When C12H12Br2CdN2 (C2/c) is calculated with r²SCAN+rVV10, the effective mass of holes at 2° to the c-axis is 4.0 mₑ and the hole effective mass along the b axis is 43 mₑ. We ran r²SCAN+SOC on K2 N1 Na1 O3 (I4cm) and found that its spin splitting of the valence band is 0.00 meV and its spin splitting of the conduction band is 0.00 meV. We ran HSE06 on Cu2 La1 Lu1 O2 S2 (P4mm) and found that its calculated band gap is 2.43 eV. We ran r2SCAN on Ag1 Ge1 Yb1 (P-62m) and found that its dNN(Ag–Ge) is 2.73 Å and its dNN(Yb–Ge) is 3.00 Å. When LiVTeO6 (P-31c) is calculated with r2SCAN, the Vzz(Li) is 0.025 ×10²¹ V/m², the asymmetry parameter of the electric field gradient at Li is 0.00, the Li quadrupolar coupling constant CQ (absolute value) is 0.024 MHz, the highest-frequency Li NQR line is 0.012 MHz, the Vzz(V) is 1.54 ×10²¹ V/m² and the asymmetry parameter of the electric field gradient at V is 0.00. We ran r2SCAN on Be1 F6 Gd1 K1 (P2_1/m) and found that its Vzz(K) is 0.75 ×10²¹ V/m², its asymmetry parameter of the electric field gradient at K is 0.78, its K quadrupolar coupling constant CQ (absolute value) is 1.10 MHz, its highest-frequency K NQR line is 0.602 MHz, its Vzz(Gd) is 9.15 ×10²¹ V/m² and its asymmetry parameter of the electric field gradient at Gd is 0.63. We ran HSE06 on Ba2 Li1 N4 Re1 (P2_1/m) and found that its calculated band gap is 2.83 eV. We ran r²SCAN+rVV10 on Rb2TcCl6 (I4/mmm) and found that its total magnetic moment per atom is 0.00 μB/atom. We ran r2SCAN on Co4 In1 Mn1 (F-43m) and found that its absorptive part of the interband relative permittivity at 0.5 eV is 135, its absorptive part of the interband relative permittivity at 0.75 eV is 46, its absorptive part of the interband relative permittivity at 1 eV is 28, its absorptive part of the interband relative permittivity at 1.25 eV is 23, its absorptive part of the interband relative permittivity at 1.5 eV is 15 and its absorptive part of the interband relative permittivity at 2 eV is 17. When In2 Y1 Zr1 (P4/mmm) is calculated with r2SCAN, the bulk elastic modulus is 78 GPa. We ran r2SCAN on Mg6Ir5Cu (Cmmm) and found that its g(EF) is 0.47 per eV per atom. We ran r2SCAN on In1 Sn2 (I4/mmm) and found that its average volume per atom is 27.1 Å3/atom.